DFT results

Crystal	Symmetry	System	Method	Remark	Result
orthorhombic VNbO₄	Imm2	(100) facet, film thickness 6.0 Å	PBE	-	magnetic moment 0.33 μB/atom
hexagonal Ge₃Si₃N₈	P6̄	neutral vacant nitrogen site (next to 3 Si), calculated in a cell of 28 atoms	PBEsol	-	maximum spin magnetic moment on a single atom 0.096 μB
Ta2NbSi6	C222	-	PBEsol	-	ΔHf -0.61 eV atom⁻¹
monoclinic Ge₂STe	Cm	(010) facet, film thickness 11.9 Å	HSE06	-	computed Eg (direct) 1.175 eV
trigonal GaAlNAs	P3m1	neutral vacant arsenic site (next to 1 Al and 3 Ga), calculated in a cell of 32 atoms	PBE	-	average outward displacement of the defect's nearest neighbors -0.370 Å; largest atomic shift in the host crystal 0.424 Å
monoclinic MoSeTe	Cm	-	vdW-DF	doubtful: it includes the strain energy of another functional's geometry	ΔHf -0.25 eV atom⁻¹
TaB2	Cmmm	-	LAK	-	density of states within about 0.4 eV of the Fermi energy 0.317 states/eV per atom
NiP2SnSe6	C2	sheet, 1 layer	rev-vdW-DF2	-	magnetic moment 0.20 μB/atom